Compound, Space group, Case, Method, Remark, Result
"initially bare Ge(100), with buckled dimers (p(2×2)), then modified (added F: 9.4 per nm²)", -, "recoil ejection of F from the surface, kick along the outward normal to the F atom, which has 1 F-Ge bond to the surface and is outermost, 1.28 nm² cell at 0 K, one trajectory after a recoil of 5.41 eV", r²SCAN molecular dynamics, -, displacement of F along the outward surface normal after 7.73 fs 0.53 Å; displacement of F along the outward surface normal after 17.74 fs 1.06 Å; displacement of F along the outward surface normal after 31.65 fs 1.58 Å; displacement of F along the outward surface normal after 46.77 fs 2.02 Å; displacement of F along the outward surface normal after 69.65 fs 2.56 Å
a-In-Zn-O (cation ratio In:Zn = 1:2), -, "Zn atom (neighbours O at 2.00, 2.02 and 2.06 Å; H at 1.61 Å; nearest metal Zn at 3.07 Å; 1.61 Å from the defect) at an O vacancy with one H 2.4 Å away (charge -1; as H on metal; the missing O was bonded to 2 In and 2 Zn; the metals nearest to the vacant site are In at 1.8 Å, Zn at 2.2 Å, In at 2.4 Å, Zn at 2.4 Å and Zn at 3.5 Å)", LAK ΔSCF on r²SCAN geometries, "not checked against measurements; a learned potential made the glass; it may ionize in a larger cell; metals trap two of the electrons, and in HSE06 such forms are almost never as stable as charge +1; without the cell's charged background, about 0.2 eV higher per unit of positive charge", Zn 2p core-level shift (CLS) from the mean Zn binding energy in the pristine film 0.04 eV
alpha-Ga2O3, R-3c, "Zn on Ga's site, charge +1, 2 unpaired electrons, no free-carrier scattering, 1e20 defects/cm³", HSE06 (partly with r²SCAN force constants) + T-matrix and Boltzmann transport, the same calculation in r2SCAN missed its lab check on dopants that give free carriers; leaves out scattering by the defect's spin or reorientation; the change in the bonds probably reaches beyond the atoms calculated, "average phonon-defect relaxation rate 1/τ at 1.5 THz, mass mismatch only 0.0010 ns⁻¹; average phonon-defect relaxation rate 1/τ at 2 THz, mass mismatch only 0.0036 ns⁻¹; average phonon-defect relaxation rate 1/τ at 3 THz, mass mismatch only 0.027 ns⁻¹; average phonon-defect relaxation rate 1/τ at 4 THz, mass mismatch only 0.19 ns⁻¹; average phonon-defect relaxation rate 1/τ at 6 THz, mass mismatch only 0.40 ns⁻¹; average phonon-defect relaxation rate 1/τ at 8 THz, mass mismatch only 0.53 ns⁻¹"
diamond cubic Si, Fd-3m, "interstitial beryllium (Be(i)), charge +1, spin 1/2, about D3d symmetry, nucleus: Si with 4 Si at 2.35 to 2.36 Å, 5.25 Å from the atom with the most spin, mean of 6 alike", PBEsol on HSE06 geometries, the isotropic part lacks core polarization, ²⁹Si isotropic hyperfine coupling constant -10.8 MHz; silicon-29 dipolar hyperfine coupling constant (A∥ − A_iso)/2 -0.34 MHz
a single Mo adatom on Cu(111) with Co in a quarter of its top layer, -, -, PBEsol, the same calculation in r2SCAN+rVV10 missed its lab check on metal adatoms; functionals disagree on its spin; the added element's arrangement is assumed, adsorption energy relative to the free atom (negative = bound) -4.219 eV
O dangling bond (backed by one Si) with added H near the interface of SiO2 on Si0.5Ge0.5(001) strained to Si, -, "in the amorphous SiO2, 5.5 Å away from interface 1", HSE06, one site in one model; a lower structure may be missing; this method missed its lab check, "energy released on binding a free H atom when EF lies at the top of the Si0.5Ge0.5 valence band 4.76 eV; H binding energy Eb (free-atom reference, positive if bound, EF at Si0.5Ge0.5 midgap) 4.39 eV; E_bind(H) (isolated-atom reference, exothermic positive, EF = E_CBM of Si0.5Ge0.5) 4.03 eV"
Ga vacancy near the pseudomorphic Al0.25Ga0.75N/GaN(0001) interface, -, "GaN side of interface 1, the Ga-face (0001) of GaN facing Al0.25Ga0.75N, 1.0 Å in, 4 N neighbours", HSE06, one site in one model; this method missed its lab check, "0/-1 trap level above the GaN valence band edge 1.38 eV; EC − Et (0/-1, GaN) 1.83 eV; 0/-1 trap level above the Al0.25Ga0.75N valence band edge 1.60 eV; EC − Et (0/-1, Al0.25Ga0.75N) 2.11 eV; -1/-2 trap level above the GaN valence band edge 1.81 eV; EC − Et (-1/-2, GaN) 1.40 eV"
amorphous InGaZnO4 with 6.9 OH/nm², -, "band of the symmetric C-H stretch of CH3 bonded to Al (one mode per cell) at the reacting site before the step O-AlMe(OiPr)* + H2O → O-Al(OH)(OiPr)* + CH4 (earlier: AlMe2(OiPr) monomer binds at O-H and loses Me as CH4), A_cell = 1.2 nm²", PBEsol, "one small patch, and a learned potential made the glass", mean internuclear distance r of the bonds taking part in the stretch 1.104 Å
the gas-phase ion-pair formation e⁻ + AlMe2(OtBu) → AlMe(OtBu)⁺ + CH3⁻ + e⁻, -, -, CCSD(T)//ωB97X-D3(BJ), not checked against measurements, "Eth (thermochemical, 0 K) 9.68 eV"
Cl-terminated Si0.5Ge0.5(100)-(2×1) (one Cl per dimer atom), -, "one impact of a neutral 35 eV Ar atom, incident along the surface normal, aim point 0.1 Å from the topmost Si, trajectory 0.64 Å from Cl (1.9 Å above the top) and 0.10 Å from a top Si, T = 0 K", RPBE on r²SCAN geometries, "not checked against measurements; the slab is thin for this impact; one trajectory, not a mean", "energy of the relaxed post-impact slab and all outgoing species at rest, relative to the initial slab plus the isolated projectile 5.02 eV"
Si dangling bond with two Si and one O back bonds near the Si(001)/SiO2 interface, -, "1.2 Å into the Si from interface 1, total charge +1, reaction: Si-H + H on an anion → bare Si + H2", r²SCAN + transition-state theory with a kT/h prefactor, one path at one site in one model; the reactants have a lower arrangement; the same calculation in HSE06 missed its lab check, "log10 kf (kf in s⁻¹, ZPE-corrected) at 125 °C 5.4; log10 kf (kf in s⁻¹, ZPE-corrected) at 400 °C 8.7"
amorphous SiO2 on amorphous InGaZnO4, -, "O atom (bonded to 1 N at 1.47 Å, 1 Ga at 1.93 Å and 1 In at 2.25 Å; bonded to the added N; 1.6 Å into the amorphous InGaZnO4 from the interface) at an O vacancy with added N (charge +1; 0.3 Å into the amorphous InGaZnO4 from the interface) in a stack", r²SCAN ΔSCF on HSE06 geometries, atoms' shifts narrowly missed their lab check; one small model of the interface; includes a wider rearrangement of the stack, O 1s core-level shift (CLS) referenced to the same atom in the defect-free cell 1.77 eV
amorphous In2O3, -, "In atom (bonded to 5 O; 2.94 Å from the defect) at interstitial H (charge -1; as a hydroxyl; nearest metals In at 2.6 Å, In at 2.7 Å, In at 2.9 Å, In at 3.2 Å and In at 3.2 Å)", HSE06 on r²SCAN geometries, "such values missed their lab check, which had only other elements; a learned potential made the glass; metals trap two of the electrons, and in HSE06 such forms are almost never as stable as charge +1; includes a lasting rearrangement of the glass", QCC C_Q for In-115 182 MHz
ScAl, Pm-3m, "freestanding 1.08-nm-diameter nanowire oriented along the [100] direction, 16 atoms per unit cell, composition Al8Sc8, T = 300 K, transport along the wire axis", PBEsol on rescaled r²SCAN geometries, "not checked against measurements; functionals differ widely on its moments; its moments gain little, and may vanish with more k-points", conductance in the ballistic limit (Fermi energy shifted by -0.2 eV) 7.82 G₀; conductance in the ballistic limit (Fermi energy shifted by -0.1 eV) 6.44 G₀; conductance in the ballistic limit (Fermi energy shifted by +0.1 eV) 9.74 G₀; conductance in the ballistic limit (Fermi energy shifted by +0.2 eV) 7.71 G₀
Pd substituted at the Hf position in non-crystalline Hf41Si11N48, -, mean of the per-site values, r2SCAN, a learned potential made the glass, "net Bader charge of Pd -0.20 e; atomic volume of Pd from Bader analysis 18.9 Å3; magnetic moment of the palladium atom, m(Pd) 0 μB; distance from Pd to its nearest neighbor 2.21 Å"
α-quartz SiO2, P3221, "phosphorus incorporated on the silicon sublattice complexed with a silicon vacancy (P(Si)–V(Si)), total spin moment of 1 μB in the 0 charge state and 0 μB in the -1 charge state, with a metastable structure in the -1 charge state", HISS, such values missed their lab check, classical (Franck-Condon) emission energy for radiative electron capture at charge 0 1.46 eV; Franck-Condon photoionization energy for electron release from charge -1 6.03 eV; vertical emission energy for radiative hole capture at charge state -1 2.95 eV; vertical photoionisation energy for hole release from charge state 0 7.51 eV